Computed values

Task: estimate the transition-state theory on ωB97M-V//PBE0-D3(BJ) result for the gas-phase reaction Mo(OEt)5 → MoH(OEt)4 + MeCHO (remark: not checked against measurements).
Answer: decadic logarithm of k∞ in s⁻¹ at a temperature of 200 °C -5.7, decadic logarithm of k∞ in s⁻¹ at a temperature of 300 °C -2.3 and decadic logarithm of k∞ in s⁻¹ at a temperature of 400 °C 0.1

Q: What does transition-state theory on ωB97M-V//PBE0-D3(BJ) give for the gas-phase reaction Mo(NEtMe)5 → MoH(NEtMe)4 + MeN=CHMe (remark: not checked against measurements)?
A: The decadic logarithm of k∞ in s⁻¹ at a temperature of 200 °C is -0.7, the decadic logarithm of k∞ in s⁻¹ at a temperature of 300 °C is 1.7 and the decadic logarithm of k∞ in s⁻¹ at a temperature of 400 °C is 3.4.

Task: estimate the transition-state theory on r2SCAN-D4//PBE0-D3(BJ) result for the gas-phase reaction ZnH(OH) → Zn + H2O (remark: not checked against measurements; the program warned about an electronic state).
Answer: decadic logarithm of k∞ in s⁻¹ at a temperature of 200 °C -15.2, decadic logarithm of k∞ in s⁻¹ at a temperature of 300 °C -10.0 and decadic logarithm of k∞ in s⁻¹ at a temperature of 400 °C -6.4

Task: estimate the transition-state theory on PBE0-D3(BJ) result for the gas-phase reaction AlMe2(NHMe) → AlHMe2 + HN=CH2 (remark: not checked against measurements; the saddle lies below the separated products).
Answer: decadic logarithm of k∞ in s⁻¹ at a temperature of 200 °C -5.7, decadic logarithm of k∞ in s⁻¹ at a temperature of 300 °C -2.4 and decadic logarithm of k∞ in s⁻¹ at a temperature of 400 °C -0.1

Task: estimate the transition-state theory on r2SCAN-D4//PBE0-D3(BJ) result for the gas-phase reaction Te(OEt)2 → Te(OH)(OEt) + C2H4 (remark: not checked against measurements).
Answer: decadic logarithm of k∞ in s⁻¹ at a temperature of 200 °C -10.1, decadic logarithm of k∞ in s⁻¹ at a temperature of 300 °C -5.8 and decadic logarithm of k∞ in s⁻¹ at a temperature of 400 °C -2.7

Task: estimate the transition-state theory on ωB97M-V//PBE0-D3(BJ) result for the gas-phase reaction B(NEt2)3 → BH(NEt2)2 + EtN=CHMe (remark: not checked against measurements).
Answer: decadic logarithm of k∞ in s⁻¹ at a temperature of 200 °C -16.8, decadic logarithm of k∞ in s⁻¹ at a temperature of 300 °C -11.3 and decadic logarithm of k∞ in s⁻¹ at a temperature of 400 °C -7.5

Q: What does transition-state theory on PBE0-D3(BJ) give for the gas-phase reaction SiH2(NHtBu)2 → SiH(NHtBu) + tBuNH2 (remark: not checked against measurements)?
A: The decadic logarithm of k∞ in s⁻¹ at a temperature of 200 °C is -17.5, the decadic logarithm of k∞ in s⁻¹ at a temperature of 300 °C is -12.1 and the decadic logarithm of k∞ in s⁻¹ at a temperature of 400 °C is -8.3.

Q: What does transition-state theory on PBE0-D3(BJ) give for the gas-phase reaction Si(NHiPr)(OMe)3 → Si(NH2)(OMe)3 + propene (remark: not checked against measurements)?
A: The decadic logarithm of k∞ in s⁻¹ at a temperature of 200 °C is -19.7, the decadic logarithm of k∞ in s⁻¹ at a temperature of 300 °C is -14.0 and the decadic logarithm of k∞ in s⁻¹ at a temperature of 400 °C is -9.9.

Q: What does transition-state theory on r2SCAN-D4//PBE0-D3(BJ) give for the gas-phase reaction SnCl3(OEt) → SnCl3(OH) + C2H4 (remark: not checked against measurements)?
A: The decadic logarithm of k∞ in s⁻¹ at a temperature of 200 °C is -10.4, the decadic logarithm of k∞ in s⁻¹ at a temperature of 300 °C is -6.0 and the decadic logarithm of k∞ in s⁻¹ at a temperature of 400 °C is -3.0.

Task: estimate the transition-state theory on CCSD(T)//PBE0-D3(BJ) result for the gas-phase reaction AsH2(hmds) → AsH + SiMe3(NHSiMe3) (hmds: bis(trimethylsilyl)amido) (remark: not checked against measurements; the products need a change of spin).
Answer: decadic logarithm of k∞ in s⁻¹ at a temperature of 200 °C -6.7, decadic logarithm of k∞ in s⁻¹ at a temperature of 300 °C -3.2 and decadic logarithm of k∞ in s⁻¹ at a temperature of 400 °C -0.8

Q: What does transition-state theory on r2SCAN-D4//PBE0-D3(BJ) give for the gas-phase reaction BiH2Et → BiH + C2H6 (remark: not checked against measurements; a structure keeps a stray imaginary mode; the products need a change of spin)?
A: The decadic logarithm of k∞ in s⁻¹ at a temperature of 200 °C is -2.1, the decadic logarithm of k∞ in s⁻¹ at a temperature of 300 °C is 0.6 and the decadic logarithm of k∞ in s⁻¹ at a temperature of 400 °C is 2.6.

Task: estimate the transition-state theory on PBE0-D3(BJ) result for the gas-phase reaction GaH2(CF3) → GaH + CHF3 (remark: not checked against measurements).
Answer: decadic logarithm of k∞ in s⁻¹ at a temperature of 200 °C -12.8, decadic logarithm of k∞ in s⁻¹ at a temperature of 300 °C -8.2 and decadic logarithm of k∞ in s⁻¹ at a temperature of 400 °C -4.9